{"compound": "Zr2MoCN", "space_group": "C2", "method": "MACE-MPA-0 (machine-learned potential)", "remark": "without LO-TO splitting", "top optical phonon [cm-1]": 515}
{"compound": "CO₈Si₃", "space_group": "P1", "method": "r²SCAN", "static permittivity": 3.9}
{"compound": "As₂Ru₃", "space_group": "P3̄m1", "method": "HSE06", "remark": "without LO-TO splitting", "top optical phonon [cm-1]": 308}
{"compound": "ordered Mg₀.₅Cd₀.₅S₀.₅Se₀.₅", "space_group": "P3m1", "system": "+3% (0001) biaxial strain, out-of-plane dimension fixed", "method": "PBEsol", "energy relative to the unstrained cell [meV/atom]": 16.43, "mean in-plane stress, positive in tension [GPa]": 3.255}
{"compound": "AlCd₃Ga₂Ir₆", "space_group": "Cmmm", "method": "MS-B86bl", "density of states within about 0.4 eV of the Fermi level [states/eV per atom]": 0.456}
{"compound": "CrSb₄W", "space_group": "I422", "method": "SCAN", "theoretical band gap [eV]": 0.00}
{"compound": "Al₂Ge", "space_group": "P6₃/mmc", "method": "PBEsol", "density of states within about 0.2 eV of the Fermi level [states/eV per atom]": 0.254}
{"compound": "Be₂MgP₂", "space_group": "P3̄m1", "method": "PBEsol", "remark": "without LO-TO splitting", "top optical phonon [cm-1]": 527}
{"compound": "Cu2SnSTe2", "space_group": "Cmc21", "method": "LDA", "density of states within about 0.4 eV of the Fermi level [states/eV per atom]": 0.336}
{"compound": "ordered ReSTe₀.₇₅Se₀.₂₅", "space_group": "R3m", "system": "+1% (0001) biaxial strain", "method": "PET-OMat-S (machine-learned potential)", "remark": "without LO-TO splitting", "top optical phonon [cm-1]": 435}
{"compound": "Al5In3", "space_group": "Amm2", "method": "PBEsol", "density of states within about 0.4 eV of the Fermi level [states/eV per atom]": 0.437, "highest zone-centre vibration of the computed cell [cm⁻¹]": 310.9}
{"compound": "FSSb", "space_group": "Pnma", "method": "SCAN+rVV10", "volume [Å³/atom]": 18.4}
{"compound": "rock-salt zinc oxide", "space_group": "Fm3̄m", "system": "under uniaxial strain of +1% in the [001] direction, other dimensions fixed", "method": "r2SCAN50", "theoretical smallest direct gap [eV]": 7.717, "energy relative to the unstrained cell [meV/atom]": 0.869, "uniaxial stress, positive in tension [GPa]": 2.907, "expt.": "unstrained ZnO (P63mc): band gap 3.44 eV"}
{"compound": "CrAg5", "space_group": "Cmmm", "method": "PET-OMat-S (machine-learned potential)", "volume [Å³/atom]": 17.6}
{"compound": "Ni₄SnZr", "space_group": "F4̄3m", "system": "in the unit cell of ZrNi₄Zn", "method": "LDA", "density of states within about 0.2 eV of the Fermi level [states/eV per atom]": 0.858}
{"compound": "Ag₂HfTe₄Zn", "space_group": "I4̄", "method": "HSE06", "energy of formation [eV/atom]": -0.49}
{"compound": "InAlS2", "space_group": "Pnma", "method": "LDA", "energy of formation [eV/atom]": -0.81}
{"compound": "Ba2PbF6", "space_group": "Immm", "method": "r2SCAN+rVV10", "volume [Å³/atom]": 18.6}
{"compound": "Cl₆CsInK₂", "space_group": "R3", "method": "LAK", "remark": "doubtful: it includes the strain energy of another functional's geometry", "energy of formation [eV/atom]": -2.00}
{"compound": "ordered CaLaAl₁.₅Ga₀.₅Si₂", "space_group": "Cm", "method": "PET-OMAD-S (machine-learned potential)", "bulk modulus [GPa]": 61}
{"compound": "Ag₂YZn₂", "space_group": "I4/mmm", "system": "+1.2% (110) biaxial strain", "method": "PET-OMat-S (machine-learned potential)", "remark": "without LO-TO splitting", "top optical phonon [cm-1]": 216}
{"compound": "CdPb₂Se₃", "space_group": "P3̄m1", "method": "LDA", "lowest optical phonon at the zone centre (negative if imaginary) [cm⁻¹]": 52.48}
{"compound": "BeS₂Zn", "space_group": "P3m1", "system": "-3% [11̄00] uniaxial strain", "method": "r²SCAN", "volume [Å³/atom]": 16.7}
{"compound": "ZrSi3CGe3", "space_group": "Pmm2", "method": "r²SCAN", "lowest optical phonon at the zone centre (negative if imaginary) [cm⁻¹]": -41.17}
{"compound": "ordered In₀.₂Ga₀.₄Al₀.₄N", "space_group": "I4̄m2", "method": "PET-OMat-S (machine-learned potential)", "shear modulus (Hill average) [GPa]": 94.15, "Young's modulus (Hill average) [GPa]": 237.2, "elastic constant C11 [GPa]": 317.1, "elastic constant C12 [GPa]": 46.91, "elastic constant C13 [GPa]": 129.3, "elastic constant C33 [GPa]": 233.1}
{"compound": "CGe₂Si", "space_group": "P4̄m2", "system": "pressurized to 3 GPa", "method": "r²SCAN", "theoretical band gap [eV]": 0.00}
{"compound": "GePRb", "space_group": "R3m", "method": "AFQMC", "cohesive energy [eV/atom]": 3.099}
{"compound": "SrIr2O6", "space_group": "P-31m", "method": "SevenNet-0 (machine-learned potential)", "elastic constant C44 [GPa]": 33.37, "Poisson's ratio (Hill average)": 0.362, "longitudinal speed of sound in a polycrystal [km/s]": 3.984, "transverse speed of sound in a polycrystal [km/s]": 1.852, "elastic Debye temperature [K]": 255.9}
{"compound": "hexagonal Sb₂Te", "space_group": "P3̄m1", "system": "+1.5% (101̄0) biaxial strain", "method": "r2SCAN+D3(BJ)", "density of states within about 0.2 eV of the Fermi level [states/eV per atom]": 0.066, "energy relative to the unstrained cell [meV/atom]": 2.282, "mean in-plane stress, positive in tension [GPa]": 0.766}
{"compound": "CaHf₂O₇Zr", "space_group": "C2", "method": "MACE-MPA-0 (machine-learned potential)", "bulk modulus [GPa]": 104}
{"compound": "cubic tetranickel nitride", "system": "-0.8% (001) biaxial strain", "method": "PBEsol", "lowest optical phonon at the zone centre (negative if imaginary) [cm⁻¹]": 96.84}
{"compound": "La₂PtZn", "space_group": "Amm2", "method": "r²SCAN", "phonon-limited resistivity at 300 K [μΩ cm]": 72.1}